First-principles data

W in Im-3m, Re substituting for W, 1 in 32
functional: PBEsol
average DOS within approximately ±0.4 eV of the Fermi level: 0.566 states/eV per atom

tetragonal NbPd₅Zn in P4/mmm
functional: HSE06
average DOS within approximately ±0.4 eV of the Fermi level: 0.164 states/eV per atom

triclinic CoNiPd₂Sb₈ in P1̄
functional: r²SCAN+rVV10
average DOS within approximately ±0.4 eV of the Fermi level: 0.416 states/eV per atom
mixing energy relative to PdNiSb₄ and PdCoSb₄ in the P21/c structure: -1.516 meV atom⁻¹

orthorhombic Ni₂SeTeY₇ in Imm2
functional: r2SCAN
average DOS within approximately ±0.4 eV of the Fermi level: 0.833 states/eV per atom
mixing energy relative to Y₇Ni₂Te₂ and Y₇Ni₂Se₂ in the Imm2 structure: 1.953 meV atom⁻¹

hexagonal ordered Hf₀.₅Ti₀.₅N in P6₃/mmc, neutral Hf-site vacancy, 32-atom supercell
functional: rev-vdW-DF2
average DOS within approximately ±0.4 eV of the Fermi level: 0.330 states/eV per atom

rhombohedral ordered Ta₀.₆₂₅Nb₀.₃₇₅C in R3̄m
functional: optB86b-vdW
average DOS within approximately ±0.4 eV of the Fermi level: 0.343 states/eV per atom

Ca2Pd3Al4Ge in P-4m2
functional: HSE06
average DOS within approximately ±0.4 eV of the Fermi level: 0.377 states/eV per atom

tetragonal PdRh₂Si₂ in P4/mbm, neutral Pd-site vacancy, 30-atom supercell
functional: PBEsol
average DOS within approximately ±0.4 eV of the Fermi level: 0.371 states/eV per atom

monoclinic Mo₂N₄TaW in C2, neutral native N interstitial, 24-atom supercell
functional: SOGGA
average DOS within approximately ±0.4 eV of the Fermi level: 0.399 states/eV per atom

orthorhombic Mg₅Sn₂ in Ibam
functional: PBEsol
average DOS within approximately ±0.4 eV of the Fermi level: 0.383 states/eV per atom
modulus of rigidity (Hill average): 12.01 GPa
VRH Young's modulus: 33.02 GPa
Poisson's ratio (Voigt–Reuss–Hill average): 0.375
polycrystalline longitudinal elastic wave velocity v_l: 4.022 km/s
polycrystalline transverse sound velocity: 1.801 km/s

tetragonal Co₂Ga₂Y in I4/mmm
functional: v2-sregTM
average DOS within approximately ±0.4 eV of the Fermi level: 0.653 states/eV per atom

orthorhombic BaCuGa₂Pd in Cmme
functional: PBEsol
average DOS within approximately ±0.4 eV of the Fermi level: 0.559 states/eV per atom

Ba2SrCa in F-43m
functional: SG4
average DOS within approximately ±0.4 eV of the Fermi level: 1.404 states/eV per atom

tetragonal IrNi₂ in I4/mmm
functional: HSE06
average DOS within approximately ±0.4 eV of the Fermi level: 0.883 states/eV per atom

monoclinic Co₃NiSi₄Ti₄ in Pm
functional: r2SCAN
average DOS within approximately ±0.4 eV of the Fermi level: 0.708 states/eV per atom
mixing energy relative to TiCoSi and TiNiSi in the Pnma structure: 6.579 meV atom⁻¹

cubic Mo₁₅Ta in Pm3̄m, Pb substituting for Mo (site 2 of 4), 1/30 substitution
functional: PBEsol
average DOS within approximately ±0.4 eV of the Fermi level: 0.588 states/eV per atom

tetragonal Ag₃Hf₂Pd in P4mm, neutral Ag-on-Hf antisite defect (next to 9 Ag and 1 Pd), 24-atom supercell
functional: optB88-vdW
average DOS within approximately ±0.4 eV of the Fermi level: 0.429 states/eV per atom

hexagonal ordered TiP₀.₅Sb₀.₅ in P6₃/mmc, Cd substituting for Sb, with 12.5% cadmium
functional: PBEsol
average DOS within approximately ±0.4 eV of the Fermi level: 0.546 states/eV per atom

tetragonal In₇Rh₅ in I4mm, neutral Rh-site vacancy (10-fold site), 36-atom supercell
functional: r2SCAN
average DOS within approximately ±0.4 eV of the Fermi level: 0.532 states/eV per atom

Pt2Ni3Sn4 in P3m1, neutral Sn-on-Pt antisite (8-fold site), 36-atom cell
functional: PBEsol
average DOS within approximately ±0.4 eV of the Fermi level: 0.458 states/eV per atom

Nb₂S₄Se₂W, atomically thin sheet
functional: HSEsol
average DOS within approximately ±0.4 eV of the Fermi level: 0.511 states/eV per atom

hexagonal Ag₂Ba₄Mg in P6₃/mmc, Cu substituting for Ag, 1/12 substitution
functional: PBEsol
average DOS within approximately ±0.4 eV of the Fermi level: 0.943 states/eV per atom

Pt4NiCu11 in Fmmm, neutral Cu vacancy (site 4 of 5), 32-atom cell
functional: HSE06
average DOS within approximately ±0.4 eV of the Fermi level: 0.348 states/eV per atom

TiCu6GeSe8 in I-4m2, neutral Se vacancy (next to 3 Cu and 1 Ti), 32-atom cell
functional: r2SCAN
average DOS within approximately ±0.4 eV of the Fermi level: 0.429 states/eV per atom